Ni10CuPd [P-6m2] by GGA-PBEsol (remark: doubtful) -> unit-cell parameter c 24.29 Å
Mg3La3NiPd2 [P-62m], +1% biaxial strain in the (10-10) plane by r²SCAN -> unit-cell parameter c 4.174 Å, ρ 5.927 g/cc, avg. NN distance rNN 2.920 Å, shortest La–X distance (X in the first shell) 3.102 Å, largest La–ligand distance in the first coordination shell 3.469 Å, strain component in the direction normal to (10-10) -1.240 %
MoNiCuAl [P4mm, #99] by GGA-PBEsol (remark: doubtful) -> unit-cell parameter c 6.861 Å
AgCu2BiF8 [I-4, #82], -2.4% uniaxial strain parallel to [110] by r²SCAN -> unit-cell parameter c 10.42 Å, ρ 6.196 g/cc, avg. NN distance rNN 1.976 Å, shortest Cu–X distance (X in the first shell) 1.904 Å, largest Cu–ligand distance in the first coordination shell 1.915 Å, average transverse strain 1.104 %
Y4PdAu2Zn [R-3m], +2% uniaxial strain along [11-20] by r²SCAN -> unit-cell parameter c 24.52 Å, ρ 8.421 g/cc, avg. NN distance rNN 3.020 Å, shortest Pd–X distance (X in the first shell) 2.992 Å, largest Pd–ligand distance in the first coordination shell 3.104 Å, average transverse strain -0.618 %
LaFeSi [P4/nmm, #129], -3% (100) biaxial strain by r²SCAN -> unit-cell parameter c 7.019 Å, ρ 6.425 g/cc, avg. NN distance rNN 2.494 Å, shortest Si–X distance (X in the first shell) 2.276 Å, largest Si–ligand distance in the first coordination shell 2.326 Å, strain component in the direction normal to (100) 1.571 %; vs experiment: unstrained LaFeSi (Cu2Sb type, P4/nmm): a = 4.052, c = 7.179 Å
Cu2CdSnTe4 [I-42m, #121], +1.5% uniaxial strain parallel to [100] by r²SCAN -> unit-cell parameter c 12.31 Å, ρ 5.936 g/cc, avg. NN distance rNN 2.648 Å, shortest Te–X distance (X in the first shell) 2.588 Å, largest Te–ligand distance in the first coordination shell 2.846 Å, average transverse strain -0.563 %; vs experiment: unstrained Cu2CdSnTe4 (tetragonal, I-42m): a = 6.198, c = 12.256 Å, density = 6.1318 g/cm³ (calculated from lattice parameters, X-ray diffraction)
MnPdN2 [I-42d, #122], -1.2% uniaxial strain parallel to [100] by r²SCAN -> unit-cell parameter c 8.491 Å, ρ 7.088 g/cc, avg. NN distance rNN 1.852 Å, shortest N–X distance (X in the first shell) 1.766 Å, largest N–ligand distance in the first coordination shell 1.779 Å, average transverse strain 0.593 %